[r2SCAN meta-GGA] La4TiZrO10 (Amm2): mass density = 5.186 g/cm^3, average nearest-neighbor distance ⟨dNN⟩ = 2.120 Å, unit-cell parameter a = 10.98 Å, b = 4.180 Å, lattice constant c = 11.93 Å, average Ti-site bond length (6 nearest neighbors) = 2.045 Å
[DFT (PBEsol)] NiTa3Nb2Ru6 (P4mm): elastic modulus C33 = 263.4 GPa, elastic modulus C44 = 84.16 GPa, polycrystalline Poisson's ratio ν (Hill average) = 0.383, isotropic aggregate VP = 5.122 km s⁻¹, aggregate shear-wave velocity VS = 2.229 km s⁻¹, θD from the mean sound velocity = 304.2 K
[AM05] Al3Fe4Ge (#123) (remark: doubtful: it includes the strain energy of another functional's geometry): formation energy from the elements = -0.30 eV atom⁻¹
[PET-OMat-S (machine-learned potential)] AlIn2As2Sb (#164): atomic volume = 23.6 Å^3/atom